Simulation summary

gas-phase dissociative ionization e⁻ + Co(EtCp)(OH) → Co(EtCp) + OH⁺ + 2 e⁻; PBE0-D3(BJ)//ωB97X-D3(BJ) (remark: not checked against measurements); reaction threshold energy from thermochemistry at 0 K 17.16 eV
(101) surface of α-cristobalite SiO2 with a single-silanol density of 4.9 nm⁻², surface O atom (bonded to H and Si, and to Mg of the adsorbate; 0.5 Å below the adsorbate-free surface's top heavy atom) beside the adsorbed product of the step O-Mg(EtCp)* + O3 → O-Mg(EtCpO3)* (earlier: Mg(EtCp)2 binds at O-H and loses EtCp as EtCpH), surface concentration Γ = 0.61 nm⁻²; r2SCAN ΔSCF on r2SCAN+rVV10 geometries (remark: its lab check passed, but had no case like this; the product may have lower forms); O 1s core ionization energy (relative to the vacuum level of the surface with no adsorbate, calibrated using one experimental peak) 538.23 eV; binding energy offset of the oxygen 1s photoemission peak from the substrate's own peak 0.26 eV; O 1s initial-state shift vs. the substrate line 0.53 eV; O 1s XPS shift due to final-state effects, measured from the substrate's own peak -0.27 eV